r2SCAN with a full core hole run on amorphous In-Ga-Zn oxide (In:Ga:Zn = 2:1:2), O atom (neighbours Ga at 1.84 Å (which has 5 O), Ga at 1.85 Å (4 O), Zn at 2.12 Å (5 O), Zn at 2.29 Å (5 O)), defect-free, quenched sample 4, 1 eV broadening, energy scale calibrated to ZnO's measured peak (remark: such values missed their lab check; a learned potential made the glass) finished: X-ray absorption onset E_onset at the O K edge (0.25 Mb criterion) = 532.97 eV, center of gravity of the O K-edge absorption from 528 to 548 eV = 538.72 eV, oxygen K-edge absorption peak energy (1st of 2 peaks) = 535.4 eV, O K-edge absorption peak energy (2nd of 2 peaks) = 537.9 eV
ωB97M-V//ωB97X-D3(BJ) run on dissociative electron capture by gaseous AlOCl2 to give AlCl2⁻ and atomic oxygen (remark: not checked against measurements) finished: thermochemical threshold at 0 K = 2.22 eV
PBEsol + harmonic transition-state theory on rescaled r2SCAN geometries and vibrations run on Ti (P63/mmc), N migration by the interstitial mechanism, in the fastest direction, along [001], under 1 bar each of NH3 and H2, as if the solution stayed dilute and no compound formed (remark: the same calculation in r2SCAN missed its lab check on diffusivities; beyond the dilute limit, so only a formal value) finished: log₁₀ of the permeability Φ (atoms m⁻¹ s⁻¹) at 100 °C = 36.1, log₁₀ of the permeability Φ (atoms m⁻¹ s⁻¹) at 400 °C = 30.7, log₁₀ of the permeability Φ (atoms m⁻¹ s⁻¹) at 800 °C = 28.5
HISS run on InGaZnO4 (P2/m), vacancy of Zn, with its cations ordered, net spin 1 μB at charge +1 and 0 μB at charge 0 (remark: one charge is never the lowest (negative U); such values missed their lab check) finished: vertical photoluminescence energy for electron capture at charge +1 = 0.49 eV, vertical photoionization energy for electron emission from charge state 0 = 3.78 eV, Eem for hole capture at q = 0 (vertical, if radiative) = 0.26 eV, optical ionization energy (vertical) for hole detrapping from charge +1 = 3.55 eV